r²SCAN with HSE06's opening gives a-SiO2/largely crystalline HfO2 with a layer of (C,Ag)O_x, C:Ag = 75:25 (remark: a learned potential made the glass) a calculated slab gap of 3.996 eV.
r²SCAN with HSE06's opening predicts that amorphous SiO2/largely crystalline HfO2 with a mixed oxide layer of 50% Ta and 50% Y at 3.6×10¹⁴ cations/cm² (remark: a learned potential made the glass; this method failed its lab check) has a calculated slab gap of 4.892 eV.
r²SCAN with HSE06's opening predicts that a-SiO2/largely crystalline HfO2 with a layer of (Mo,Pa)O_x, Mo:Pa = 75:25 (remark: a learned potential made the glass) has a calculated slab gap of 3.196 eV.
r²SCAN with HSE06's opening gives a-SiO2/largely crystalline HfO2 with a layer of (Ag,Ge)O_x, Ag:Ge = 50:50 (remark: a learned potential made the glass) a calculated slab gap of 3.629 eV.